Q: What does transition-state theory on rev-vdW-DF2//r2SCAN+rVV10 give for the reaction [C2H5O]* + Hf(MeCp)2Me(OMe) → Me* + [C2H5O]Hf(MeCp)2(OMe) (Hf(MeCp)2Me(OMe) = methoxo(methyl)bis(methylcyclopentadienyl)hafnium) at a full inhibitor layer of ethanol (bound by EtOH + OH* → C2H5O* + H2O; 5.9 per nm²), less one molecule per cell, on amorphous HfO2 with 6.7 OH per nm² (1.19 nm² cell, gas at 10 Pa) (remark: not checked against measurements; from a constrained structure, not a true saddle; one patch of a glass that a learned potential made; with estimated vibrations)?
A: The log10 of the rate constant of the reaction from the adsorbed state in s⁻¹ (250 °C) is -18.1.

Q: What does r2SCAN+rVV10 give for the reaction O-H* + HfCl4 → O-HfCl3* + HCl at a full inhibitor layer of octylphosphonic acid (bound by OctPO3H2 + OH* → PC8H18O3* + H2O; 4.1 per nm²), less one molecule per cell, on a-SiO2 (4.1 OH/nm²) (in-plane cell area 1.45 nm²) (remark: not checked against measurements; one patch of a glass that a learned potential made; the reference layer relaxed to a lower form; the slab has a lower form)?
A: The reaction energy (from the separated reactants to the adsorbed products) is -1.23 eV and the reaction energy (from the separated reactants to the separated products) is -1.11 eV.

Q: What does r2SCAN+rVV10 give for the reaction Ru(tmm)(CO)3 → Ru(CO)3* + tmm* (Ru(tmm)(CO)3 = tricarbonyl(trimethylenemethane)ruthenium) at a full inhibitor layer of butyltrihydroxysilane (bound by Si(nBu)(OH)3 → SiC4H11O3* + ½ H2; 5.4 per nm²) on bare Cu(111) (1.48 nm² cell) (remark: not checked against measurements; a surface atom is drawn up, over an unknown barrier; from a constrained structure, not a true saddle; its electronic state is in doubt; the reference layer relaxed to a lower form)?
A: The transition-state energy (relative to the separated reactants) is 3.92 eV, the activation barrier (from the adsorbed state) is 4.28 eV and the shift of the transition-state energy by the inhibitor (inhibited less uninhibited surface, each at its best site) is 4.45 eV.

Task: estimate the optB88-vdW//r2SCAN+rVV10 result for the reaction MoCl5 → MoCl4* + Cl* on bare tetragonal W2N(001) in the β-Mo2N structure (in-plane cell area 1.46 nm²) (remark: not checked against measurements; its electronic state is in doubt; the slab has a lower form).
Answer: reaction energy (from the separated reactants to the adsorbed products, with the surface annealed) -6.96 eV

Task: estimate the transition-state theory on r2SCAN+rVV10 result for the reaction N-H* + Mn(iPr-amd)2 → N-Mn(iPr-amd)* + HiPr-amd (Mn(iPr-amd)2 = bis(N,N'-diisopropylacetamidinato)manganese) on amorphous Si3N4 film surface with NH2 and NH site densities of 4.3 and 4.3 nm⁻², respectively (surface cell area 2.33 nm², p = 10 Pa) (remark: this method missed its lab check on sticking probabilities; a higher saddle may lie on the way; its edge-sharing tetrahedra may be unusually reactive; one patch of a glass that a learned potential made; the adsorbed molecule has a nearly broken bond; the slab has a lower form).
Answer: log10 of the net rate per site in s⁻¹, ignoring competing reactions (150 °C) 2.9, log10 of the net rate per site in s⁻¹, ignoring competing reactions (250 °C) 2.8, log10 of the net rate per site in s⁻¹, ignoring competing reactions (350 °C) 2.7 and log10 of the net rate per site in s⁻¹, ignoring competing reactions (450 °C) 2.6

Task: estimate the transition-state theory on rev-vdW-DF2//r2SCAN+rVV10 result for the reaction [C6H6N]* + Mo(cht)(CO)3 → [C6H6N]Mo(cht)(CO)2* + CO (Mo(cht)(CO)3 = tricarbonyl(cycloheptatriene)molybdenum) at a full inhibitor layer of aniline (bound by aniline → C6H6N* + ½ H2; 4.5 per nm²) on clean TiN (100) facet (surface cell area 1.78 nm², p = 10 Pa) (remark: not checked against measurements; from a constrained structure, not a true saddle; the final products' energy is unknown; with estimated vibrations).
Answer: log10 of the net rate per site in s⁻¹, ignoring competing reactions (150 °C) -62.7, log10 of the net rate per site in s⁻¹, ignoring competing reactions (250 °C) -51.3 and log10 of the net rate per site in s⁻¹, ignoring competing reactions (350 °C) -43.6

Task: estimate the optB88-vdW//r2SCAN+rVV10 result for the reaction Hf(NEtMe)4 → C12H31HfN4* + H* (by C-H scission; Hf(NEtMe)4 = tetrakis(ethylmethylamido)hafnium) at a full inhibitor layer of aniline (bound by aniline → C6H6N* + ½ H2; 2.7 per nm²), less one molecule per cell, on clean (110) facet of W (in-plane cell area 1.48 nm²) (remark: not checked against measurements).
Answer: reaction energy (from the separated reactants to the adsorbed products) -1.58 eV

Task: estimate the r2SCAN+rVV10 result for the reaction Mo(MeCp)(CO)2(NO) → Mo(CO)2(NO)* + MeCp* (Mo(MeCp)(CO)2(NO) = dicarbonyl(methylcyclopentadienyl)(nitrosyl)molybdenum) on amorphous MoO3 surface bearing 4.1 OH groups per square nanometer, a model of the native oxide on Mo metal (in-plane cell area 1.46 nm²) (remark: this method missed its lab check on barriers; a lower path may exist; a structure isn't fully relaxed; one patch of a glass that a learned potential made; the saddle may be that of another motion).
Answer: activation barrier (from the adsorbed state) 2.23 eV and transition-state energy (relative to the separated reactants) 1.10 eV

Q: What does transition-state theory on r2SCAN+rVV10 (no better than guessing on published processes) give for the initial uptake of bis(cyclopentadienyl)ruthenium with no inhibitor on H-terminated Si0.5Ge0.5(100)(2×1) (one H per dimer atom) vs. amorphous SiO2 with 4.1 OH/nm² (p_precursor = 10 Pa) (remark: this method missed its lab check on sticking probabilities; first steps on ideal surfaces, not a film's selectivity; one patch of a glass that a learned potential made; the slab has a lower form; this approach missed its lab check on selectivity)?
A: The log10 of the uptake rate on H-terminated SiGe over that on SiO2 (150 °C) is -0.1, the log10 of the uptake rate on H-terminated SiGe over that on SiO2 (250 °C) is -0.9 and the log10 of the uptake rate on H-terminated SiGe over that on SiO2 (350 °C) is -1.3.

Task: estimate the r2SCAN+rVV10 result for H2O adsorbed on a full inhibitor layer of 3-hexyne (bound by hexyne → C6H9* + ½ H2; 3.4 per nm²) on clean (0001) facet of Co (in-plane cell area 1.47 nm²) (remark: this method missed its lab check on layers' densities and losses).
Answer: molecular adsorption energy (negative if bound) -0.23 eV

Q: What does transition-state theory on r2SCAN+rVV10 give for the reaction MoO2Cl2 → MoO2Cl2* (between the inhibitors) at a full inhibitor layer of butanethiol (bound by BuSH → C4H9S* + ½ H2; 5.9 per nm²) on clean (110) facet of Mo (surface cell area 1.54 nm², p = 10 Pa) (remark: not checked against measurements; from a constrained structure, not a true saddle; the adsorbed precursor is ionized, so this holds only at about one per cell; the inhibitors move aside, over an unknown barrier; the top may be a constrained point on the way into the layer; with estimated vibrations)?
A: The log10 of the prefactor of the reaction from the adsorbed state in s⁻¹ (400 °C) is 12.2.

Q: What does r2SCAN+rVV10 give for the reaction Ru(dmbd)(CO)3 → RuC9H10O3* (in which the surface's O-H bond parts; Ru(dmbd)(CO)3 = tricarbonyl(2,3-dimethylbutadiene)ruthenium) on hydroxylated wurtzite ZnO(0001), with 5.6 bridging OH per nm² (1.08 nm² cell) (remark: not checked against measurements; the polar slab has an unscreened field)?
A: The reaction energy (from the separated reactants to the adsorbed products, with the surface annealed) is -1.42 eV.

Q: What does transition-state theory on optB88-vdW//r2SCAN+rVV10 give for the reaction Si-H* + Hf(NEtMe)4 → Si-Hf(NEtMe)3* + HNEtMe (Hf(NEtMe)4 = tetrakis(ethylmethylamido)hafnium) on (110)-oriented silicon terminated with one hydrogen per topmost surface atom (surface cell area 1.25 nm², p = 10 Pa) (remark: r2SCAN+rVV10 missed its lab check on sticking probabilities; a higher saddle may lie on the way)?
A: The log10 of the reaction probability per collision (250 °C) is -5.1.

Q: What does r2SCAN+rVV10 give for the reaction Hf(MeCp)2Me(OMe) → Hf(MeCp)2(OMe)* + Me* (Hf(MeCp)2Me(OMe) = methoxo(methyl)bis(methylcyclopentadienyl)hafnium) on (0001) face of ruthenium with atomic oxygen adsorbed in one of every four hcp hollows (2×2 periodicity) (in-plane cell area 1.01 nm²) (remark: this method missed its lab check on barriers; a lower path may exist; crowded by its periodic images)?
A: The activation barrier (from the adsorbed state) is 0.17 eV and the transition-state energy (relative to the separated reactants) is -1.75 eV.

Task: estimate the rev-vdW-DF2//r2SCAN+rVV10 result for the reaction Mo(PhEt)* + H2 → MoH(PhEt·H)* on amorphous WO3 with 4.1 OH per nm² (a model of tungsten's native oxide), carrying the product of Mo(PhEt)2 → Mo(PhEt)* + PhEt (in-plane cell area 1.46 nm²) (remark: not checked against measurements; a higher saddle may lie on the way; a lower path may exist; one patch of a glass that a learned potential made; the precursor's own reaction is doubtful).
Answer: activation barrier (from the adsorbed state) 0.46 eV and transition-state energy (relative to the separated reactants) 0.35 eV

Q: What does transition-state theory on HSE06-D3(BJ)//r2SCAN+rVV10 give for the reaction O-[C3H9Si]* + HfCl4 → O-HfCl3* + [C3H9Si]Cl at a full inhibitor layer of (dimethylamino)trimethylsilane (bound by SiMe3(NMe2) + H* → SiC3H9* + C2H7N; 2.8 per nm²) on wz-CoO(0001) with 5.7 bridging OH nm⁻², as a model of the native oxide on cobalt (surface cell area 1.40 nm², p = 10 Pa) (remark: not checked against measurements; with estimated vibrations)?
A: The Arrhenius activation energy of the reaction from the adsorbed state (250 °C) is 0.95 eV, the log10 of the rate constant of the reaction from the adsorbed state in s⁻¹ (250 °C) is 0.9 and the log10 of the reaction probability per collision (250 °C) is -12.4.

Task: estimate the r2SCAN+rVV10 result for the reaction MoCl5 → MoCl4* + Cl* at a full inhibitor layer of (dimethylamino)trimethylsilane (bound by SiMe3(NMe2) → SiC5H14N* + ½ H2; 1.9 per nm²) on clean (111) facet of Ir (in-plane cell area 1.59 nm²) (remark: the inhibitors move aside, over an unknown barrier).
Answer: Bader charge of the reacting Mo atom at the transition state 1.58 e and Bader charge of the reacting Cl atom at the transition state -0.48 e

Q: What does transition-state theory on rev-vdW-DF2//r2SCAN+rVV10 give for MoO2Cl2 adsorbed on a full inhibitor layer of (dimethylamino)trimethylsilane (bound by SiMe3(NMe2) + H* → SiC3H9* + C2H7N; 3.3 per nm²), less one molecule per cell, on Si0.5Ge0.5(100) with Si–Ge dimers each carrying OH on the Si and H on the Ge, the OH alternating sides along the row (in-plane cell area 1.22 nm²) (remark: not checked against measurements; one random arrangement of the alloy; with estimated vibrations)?
A: The Arrhenius activation energy of molecular desorption (400 °C) is 0.64 eV, the log10 of the rate constant of molecular desorption in s⁻¹ (250 °C) is 11.7 and the log10 of the rate constant of molecular desorption in s⁻¹ (400 °C) is 13.1.

Q: What does transition-state theory on rev-vdW-DF2//r2SCAN+rVV10 (no better than guessing on published processes) give for the initial uptake of bis(acetylacetonato)dicarbonylruthenium with no inhibitor on bare TiN(100) versus amorphous SiO2 with 4.1 OH per nm² (p_precursor = 10 Pa) (remark: this method missed its lab check on sticking probabilities; first steps on ideal surfaces, not a film's selectivity; one patch of a glass that a learned potential made; the slab has a lower form; this approach missed its lab check on selectivity; uptake on SiO2 is rough; uptake on TiN(100) may be too high)?
A: The log10 of the uptake rate on TiN(100) over that on SiO2 (250 °C) is 11.5 and the log10 of the uptake rate on TiN(100) over that on SiO2 (350 °C) is 10.0.

Task: estimate the transition-state theory on r2SCAN+rVV10 result for the reaction O-H* + SiPh(OMe)3 → O-SiPh(OMe)2* + MeOH (SiPh(OMe)3 = trimethoxy(phenyl)silane) on a-Al2O3 (7.2 OH/nm²) (surface cell area 2.22 nm², p = 10 Pa) (remark: this method missed its lab check on sticking probabilities; a higher saddle may lie on the way; an unconfirmed saddle; from a constrained structure, not a true saddle; one patch of a glass that a learned potential made; the saddle may be that of another motion; the slab has a lower form).
Answer: Arrhenius activation energy of the reaction from the adsorbed state (250 °C) 1.12 eV, log10 of the prefactor of the reaction from the adsorbed state in s⁻¹ (250 °C) 11.9, log10 of the rate constant of the reaction from the adsorbed state in s⁻¹ (250 °C) 1.2, log10 of the reverse rate constant in s⁻¹ (250 °C) 0.8 and log10 of the reaction probability per collision (250 °C) -4.9

Q: What does rev-vdW-DF2//r2SCAN+rVV10 give for MoCl5 adsorbed on a full inhibitor layer of butanethiol (bound by BuSH + OH* → C4H9S* + H2O; 3.8 per nm²), less one molecule per cell, on disordered RuO2 layer on Ru(0001), with 3.8 OH per nm² (a model of ruthenium's native oxide) (1.57 nm² cell) (remark: not checked against measurements; it binds more strongly between the inhibitors; its electronic state is in doubt; one patch of a glass that a learned potential made; the adsorbed precursor is ionized, so this holds only at about one per cell; the reference layer relaxed to a lower form)?
A: The molecular adsorption energy (negative if bound) is -1.00 eV.